Calculated properties

Within rev-vdW-DF2, PNH2I2 (space group Cm) is found to have a total magnetic moment per atom of 0.00 μB/atom.
Al3ZnAu3 (space group R3c) was studied in DFT (PBE), where its total magnetic moment per atom equals 0.00 μB/atom.
Within DFT (r2SCAN), TaKRb2Se4 (space group P-1) is found to have a total magnetic moment per atom of 0.00 μB/atom.
Within r2SCAN+rVV10, EuTe (space group P63/mmc) is found to have a total magnetic moment per atom of 3.50 μB/atom.
Within hybrid DFT (HSE06), W2YRbO8 (space group P-3m1) is found to have a total magnetic moment per atom of 0.00 μB/atom.
Within DFT (r2SCAN), gadolinium vanadate (space group I4_1/a) is found to have a total magnetic moment per atom of 0.00 μB/atom.
wurtzite GaN (space group P63mc) was studied in DFT (r2SCAN), where its total magnetic moment per atom equals 0.00 μB/atom.
SnRb2Te5 (space group I4/mcm) was studied in DFT (r2SCAN), where its total magnetic moment per atom equals 0.00 μB/atom.
Within DFT (r2SCAN), ReW2VB4 (space group Pmm2) is found to have a total magnetic moment per atom of 0.00 μB/atom.
Within DFT (r2SCAN), Ni6Mg2BH (space group P6_3mc) is found to have a total magnetic moment per atom of 0.00 μB/atom.
Mn2LaGe2 (space group I4/mmm) was studied in DFT (r2SCAN), where its total magnetic moment per atom equals 0.00 μB/atom. In the lab, Mn2LaGe2 (I4/mmm) shows a saturation moment per atom of 0.6 μB (ThCr2Si2 type, powder, 4.2 K, at 20 kOe, Faraday method).
clinopyroxene MnNaGe2O6 was studied in DFT (PBEsol), where its total magnetic moment per atom equals 0.00 μB/atom.
Within r2SCAN+rVV10, Cr2La2N3F3 (space group Pmc2_1) is found to have a total magnetic moment per atom of 0.00 μB/atom.
Within DFT (r2SCAN), Ni5Fe4Ge3 (space group I-4m2) is found to have a total magnetic moment per atom of 1.06 μB/atom.
NdAgSe2 (space group R-3m) was studied in r2SCAN+rVV10 (remark: 4f moments left out), where its total magnetic moment per atom equals 0.00 μB/atom.
Within DFT (r2SCAN), SnSr2GeO6 (space group R-3) is found to have a total magnetic moment per atom of 0.00 μB/atom.